First-principles data

HfRe2 (space group P63/mmc), (10-10) surface, 4.5 Å film by optB88-vdW => electron work function 4.3 eV